PBEsol on HSE06 geometries predicts that the P–P complex (P(Si)–P(Si)) in β-Si3N4 (P63/m) (charge -1, spin 1/2, about C1 symmetry, nucleus: Si with 4 N at 1.73 to 1.76 Å, 2.99 Å from the atom with the most spin) (remark: this charge is never the stable one) has a Voronoi atomic spin population ρ of 0.009 electrons.
LAK on r2SCAN geometries gives a Zn atom (bonded to 4 O at 1.89 to 2.17 Å) in amorphous 1:3:6 indium-gallium-zinc oxide (pristine, quenched model 4) (remark: such values missed their lab check; a learned potential made the glass) a ⁶⁷Zn quadrupolar coupling constant C_Q of 37.2 MHz.
LAK on r2SCAN geometries gives an O atom (neighbours Zn at 1.91 Å (which has 3 O), In at 2.06 Å (4 O), In at 2.29 Å (6 O); 1.98 Å from the defect) with the most spin in its sphere at an O vacancy holding one H (charge 0; as H on metal; the missing O was bonded to 1 In and 2 Zn; nearest metals Zn at 1.8 Å, In at 1.9 Å, Zn at 2.1 Å, Zn at 2.5 Å and Zn at 3.2 Å) in low-density a-InGaZnO4 model with ρ = 5.24 g·cm⁻³ (remark: a learned potential made the glass; this form is never the stable one in HSE06) a s-orbital spin population in the atom's PAW sphere of 0.008 electrons and a p-projected spin density integrated over the atomic PAW sphere of 0.127 electrons.
r2SCAN+rVV10 predicts that P21/c-phase HfO2 with an uncompensated oxygen-vacancy concentration of 1.56% of oxygen sites (lattice-matched to the (111) plane of the polar phase at +2% biaxial strain, in its own lowest-energy orientation, Hf32O63 supercell) (remark: not checked against measurements) has an average low-frequency dielectric constant at constant strain of 18.5, an out-of-plane static dielectric constant (constant strain, long axis ~55° and twofold axis ~55° from the film normal, normal inside the obtuse angle) of 19.3, a one third of the trace of the optical dielectric tensor of 4.88, an ε_min^S (static, smallest principal value) of 15.4, a middle principal static relative permittivity at fixed strain of 19.7 and a largest principal static dielectric constant at fixed strain of 20.3.